Simulation summary

r2SCAN+SOC gives a Pb_{Sn} center in hexagonal SnCuZr (P-6m2) (1 in 12) a D(E) averaged from about 0.4 eV below to about 0.4 eV above EF of 0.420 states/eV per atom.

GGA-PBEsol gives a neutral V_{Ni} center (next to 7 Fe, 4 Ni and 1 Si) in monoclinic Ni6Fe5Si (C2/m) (24-atom cell) a D(E) averaged from about 0.4 eV below to about 0.4 eV above EF of 0.880 states/eV per atom, a degree of spin polarisation around EF of -32.34 %, a total spin moment per cell of 29.9 μ_B and a maximum atom-resolved spin moment of 2.520 μ_B.

rMS-RPBEl gives Mn3FeCoGe3 (P6322) a D(E) averaged from about 0.4 eV below to about 0.4 eV above EF of 0.647 states/eV per atom, a degree of spin polarisation around EF of -47.58 % and a maximum atom-resolved spin moment of 3.198 μ_B.

MS0 gives trigonal tin ditelluride (SnTe2) (P-3m1) (remark: doubtful) a D(E) averaged from about 0.4 eV below to about 0.4 eV above EF of 0.604 states/eV per atom.

GGA-PBEsol gives monoclinic GaBa2Se (P21/m) a D(E) averaged from about 0.4 eV below to about 0.4 eV above EF of 0.657 states/eV per atom.

GGA-PBEsol gives a Mn_{Fe} center (next to 9 Ni and 3 Pd) in monoclinic Ni6Pd2CoFe3 (Pm) (1 in 6) a D(E) averaged from about 0.4 eV below to about 0.4 eV above EF of 0.792 states/eV per atom, a degree of spin polarisation around EF of -46.25 %, a total spin moment per cell of 29.83 μ_B and a maximum atom-resolved spin moment of 3.332 μ_B.

GGA-PBEsol predicts that a Zn_{Ga} center in niobium gallium carbide MAX phase (P63/mmc) (1 in 8) has a D(E) averaged from about 0.4 eV below to about 0.4 eV above EF of 0.395 states/eV per atom.

DFT-LDA gives P substituting for C (site 1 of 3) in Zr8C5N3 (R-3m) (10% P) a D(E) averaged from about 0.4 eV below to about 0.4 eV above EF of 0.255 states/eV per atom.

GGA-PBEsol predicts that a Co_{Fe} center in linzhiite (iron disilicide) (12.5% Co) has a D(E) averaged from about 0.4 eV below to about 0.4 eV above EF of 0.432 states/eV per atom, a degree of spin polarisation around EF of 5.59 % and a maximum atom-resolved spin moment of 0.226 μ_B.

r2SCAN+rVV10 gives MgSc5CuNi5 (Cm) a D(E) averaged from about 0.4 eV below to about 0.4 eV above EF of 0.622 states/eV per atom.

DFT-LDA predicts that CaGe2P2 (C2/m) has a D(E) averaged from about 0.4 eV below to about 0.4 eV above EF of 0.121 states/eV per atom.

DFT-LDA predicts that Pd substituting for Ni in ZrNi2Sb (P63/mmc) (1 in 16) has a D(E) averaged from about 0.4 eV below to about 0.4 eV above EF of 0.618 states/eV per atom.

HSEsol gives TaW (P-1) a D(E) averaged from about 0.4 eV below to about 0.4 eV above EF of 0.604 states/eV per atom.

HSE predicts that Ti4As3 (I-43d) has a D(E) averaged from about 0.4 eV below to about 0.4 eV above EF of 0.594 states/eV per atom.

HSE gives tetragonal AlCu3Ti4 (P4mm) a D(E) averaged from about 0.4 eV below to about 0.4 eV above EF of 0.338 states/eV per atom.

MVS gives tetragonal Ca8As5Se (I-4) a D(E) averaged from about 0.4 eV below to about 0.4 eV above EF of 0.489 states/eV per atom.

HSE gives Sc8Ge3BiTe4 (R-3m) a D(E) averaged from about 0.4 eV below to about 0.4 eV above EF of 0.196 states/eV per atom.

r²SCAN gives Nb (Im-3m) a D(E) averaged from about 0.4 eV below to about 0.4 eV above EF of 1.376 states/eV per atom.

r2SCAN+SOC predicts that a Ge_{Ga} center in cubic GaCa3O (Pm-3m) (1 in 8) (remark: doubtful) has a D(E) averaged from about 0.4 eV below to about 0.4 eV above EF of 0.485 states/eV per atom.

GGA-PBEsol gives orthorhombic W4VGe2Si8 (Fmm2) a D(E) averaged from about 0.4 eV below to about 0.4 eV above EF of 0.244 states/eV per atom.

GGA-PBEsol gives a neutral V_{Sc} center in hexagonal Sc3O (P63/mcm) (24-atom cell) a D(E) averaged from about 0.4 eV below to about 0.4 eV above EF of 1.111 states/eV per atom.

HSE predicts that triclinic MnBi2Pd3O8 (P-1) has a D(E) averaged from about 0.4 eV below to about 0.4 eV above EF of 0.019 states/eV per atom and a maximum atom-resolved spin moment of 2.842 μ_B.

HSE predicts that a Fe_{Ga} center in rhombohedral GaNi2GeO6 (R3) (1 in 4) (remark: doubtful: the cells may be in different spin or electronic states, so their differences needn't come from the stated change) has a D(E) averaged from about 0.4 eV below to about 0.4 eV above EF of 0.078 states/eV per atom and a maximum atom-resolved spin moment of 4.128 μ_B.

GGA-PBEsol gives Ta2SnSe4 (Cm) a D(E) averaged from about 0.4 eV below to about 0.4 eV above EF of 0.324 states/eV per atom.